DFT results

## ordered CdAl2Se2.5S1.5 (space group Cm, no. 8)
LDA results
CBM effective mass: 0.17 m_e

## ordered InAs0.5Sb0.5 (space group P3m1, no. 156)
PBEsol results
lattice parameter along the a axis: 4.449 angstrom
c-axis length: 7.326 angstrom